gaseous TeEtCl, name: chloro(ethyl)tellurium | G0W0@ωB97X-D3(BJ)//ωB97X-D3(BJ) (remark: not checked against measurements) | BE of occupied level 8 (levels counted from the highest, degeneracies grouped) 16.0 eV | BE of occupied level 9 (levels counted from the highest, degeneracies grouped) 18.9 eV | BE of occupied level 10 (levels counted from the highest, degeneracies grouped) 21.2 eV | BE of occupied level 11 (levels counted from the highest, degeneracies grouped) 24.6 eV | BE of occupied level 12 (levels counted from the highest, degeneracies grouped) 25.1 eV
free-standing Al2O3(010) (θ parent phase, C2/m, thickness of 9 cation layers), pristine surface, indexed using lattice parameters 11.8, 2.9 and 5.6 Å | one-shot HSE06 on r2SCAN+rVV10 orbitals and geometries (remark: this method missed its lab check; the k-mesh can miss a band edge) | bulk-referenced ionization potential (average of the two surfaces) 9.35 eV
amorphous In-Ga-Zn oxide (In:Ga:Zn = 3:1:2), O atom (bonded to 2 In and 1 Ga; 1.66 Å from the defect) at interstitial H (charge -1; as a hydroxyl; nearest metals Ga at 2.3 Å, Zn at 2.6 Å, In at 2.7 Å, Ga at 2.8 Å and In at 2.8 Å) | HSE06 on r2SCAN geometries (remark: such values missed their lab check; a learned potential made the glass; it may ionize in a larger cell; metals trap two of the electrons, and in HSE06 such forms are almost never as stable as charge +1) | ¹⁷O quadrupolar coupling constant C_Q 3.78 MHz
Si(SiH3)2(OH)-H cluster (silicon model) with its Si-H bond oxidized by H2O2 and NH3 in aqueous solution, 3 extra waters included explicitly, relative to the preassociated etchant at 1 M, multistep oxidation path | PBE0-D3(BJ)/SMD//B3LYP-D4 (remark: this method missed its lab check) | effective activation Gibbs energy at 25 °C (maximum rise above the lowest preceding minimum, reactants included) 81.3 kJ mol⁻¹ | log10 of the reaction rate per bond in 1/s from the Eyring equation at 25 °C with the preassociated etchant complex at 1 M -1.4